Simulation summary

Formula, System, Method, Zero-point correction to the co-adsorption energy of both molecules before reaction [eV], Change in zero-point energy from the separated reactants to the separated products [eV]
α-cristobalite SiO2(101) with 4.9 single silanols per nm², "reaction O-H* + SiMe3(NMe2) + NH3 → O-SiMe3* + HNMe2 + NH3 (first ligand exchange), 1.63 nm² cell", r²SCAN+rVV10, 0.11, 0.05